HSE06@PBE predicts that ordered WSe1.5Te0.5 (Pmn21, No. 31) has a calculated energy band gap of 1.22 eV.
WC predicts that a sheet of GeI2 has a me* of 0.23 m0.
PBE+D3 predicts that ordered Zn0.25Cd0.75Se (P-43m, No. 215) has a me* of 0.07 m0.
PET-OMat-S (machine-learned potential) gives 10H-ZnS (P63mc) (started as P63mc) a ΔEf of -0.82 eV per atom. As measured, ZnS (zinc blende, F-43m) has a formation enthalpy of -49.2 kcal/mol, or -1.07 eV/atom (298 K).